1. BiFTe (P63mc, hexagonal), +2% biaxial strain in (0001), no Poisson relaxation: DFT (PBEsol) lowest zone-centre optic mode frequency (negative when imaginary) 11.46 cm-1, ε∞ (isotropic average) 9.324, isotropically averaged refractive index n(λ → ∞) 3.054
2. Hf2Se4SnTe2 (C2/m, monoclinic): r²SCAN+D3(BJ) cell volume per atom 28.1 Å³ per atom
3. ZrTa2Nb3 (P4/mmm): revTPSS cell volume per atom 18.4 Å³ per atom
4. InSrZn2 (F-43m, cubic): HISS near-Fermi-level density of states (DOS, window half-width ≈ 0.2 eV) 0.323 states/eV per atom, single-crystal elastic constant C11 53.05 GPa, single-crystal elastic constant C12 30.67 GPa, single-crystal elastic constant C44 -2.74 GPa
5. CuHfInPd (F-43m, cubic): HISS near-Fermi-level density of states (DOS, window half-width ≈ 0.2 eV) 0.267 states/eV per atom, mean Fermi velocity ⟨vF⟩ 6.584 10⁵ m/s
6. CsFH2Sr (P4/mmm, tetragonal): SOGGA cell volume per atom 21.7 Å³ per atom
7. ScNbO4 (scandium orthoniobate) (I41/a, tetragonal): DFT (r2SCAN) cell volume per atom 11.0 Å³ per atom
8. Co2Ga3Mn (P4/mmm, tetragonal), under biaxial strain of -3.6% in the (110) plane: PBEsol+SOC near-Fermi-level density of states (DOS, window half-width ≈ 0.2 eV) 0.445 states/eV per atom, maximum local spin moment 2.353 μB, magnitude of the largest atomic orbital magnetic moment 0.015 μB
9. AsCuTe (Pmn21, orthorhombic): SG4 cell volume per atom 20.4 Å³ per atom
10. PRuSe (P21/c, monoclinic), under an applied pressure of 3 GPa: N12-SX theoretical Eg^dir 1.624 eV
11. LaCu2Ge2 (I4/mmm): DFT (PBEsol) lowest zone-centre optic mode frequency (negative when imaginary) 51.67 cm-1
12. Mo3Nb4Ti (P4/mmm, tetragonal): DFT (PBEsol) lowest zone-centre optic mode frequency (negative when imaginary) 47.53 cm-1, e-ph resistivity at 300 K (I ∥ ab) 20.49 uOhm cm, phonon-induced electrical resistivity in the c direction at 300 K 34.98 uOhm cm, EPC constant λ 0.911, electron mean free path λ (300 K) 3.546 nm
13. Au8F6Se (R-3, rhombohedral), lattice fixed to that of Au8SF6: DFT (r2SCAN) (remark: doubtful: two programs disagree under PBEsol) mean distance to the closest neighbouring atom 2.177 Å, mean distance between the selenium site and the 6 closest atoms 2.446 Å
14. Au3Cs3F3KRb2 (Cm, monoclinic): DFT (r2SCAN) (remark: doubtful) hole effective mass mh* harmonically averaged over directions 1.161 m0
15. Ag2CdSSnTe3 (Cm, monoclinic), -3% strain along [010], no Poisson relaxation: GW (G0W0 from r²SCAN) theoretical Eg^dir 0.639 eV
16. HfSe2Te2Ti (Pm, monoclinic), under biaxial strain of +0.5% in the (100) plane: r²SCAN+D3(BJ) unit-cell edge length a 6.436 Å, unit-cell edge length b 3.776 Å, unit-cell edge length c 6.539 Å, D_calc 6.682 g/cm^3, mean distance to the closest neighbouring atom 2.657 Å, shortest center-to-vertex distance in the Te coordination polyhedron 2.796 Å